Mo2SnC (R3m) was studied in PBEsol, where its DOS within ~0.2 eV of E_F equals 0.687 states/eV per atom and its ⟨v_F⟩ equals 4.046 10⁵ m/s.

Co3Ni2 (P4/mmm) (+2.25% biaxial strain in the (110) plane) was studied in PET-OMat-S (machine-learned potential), where its cell volume per atom equals 11.0 Å3/atom.

Within HSE06, ordered Ta0.5Nb0.5Te4 (P422) is found to have a calculated band-gap energy of 0.00 eV.

Pb3SeTe2 (Cmmm) (pressure: 4 GPa) was studied in PBEsol, where its DOS within ~0.2 eV of E_F equals 0.555 states/eV per atom.

Within PBEsol, B8 barium oxide (pressure: 4 GPa) is found to have an electron effective mass of 0.49 mₑ. In experiments on BaO (phase not stated) at ambient pressure, the electron mass is 0.59 m_e (600 K, Hall mobility).

Within WC, PbSnCdSe3 (I4mm) is found to have a DOS within ~0.2 eV of E_F of 0.069 states/eV per atom.

Mo3Ru3Ga2 (R3m) ((0001) in-plane biaxial strain of +1%) was studied in HSE06, where its calculated band-gap energy equals 0.00 eV.

Within PBEsol, InGa6N4As3 (R3m) is found to have a DOS within ~0.4 eV of E_F of 0.123 states/eV per atom.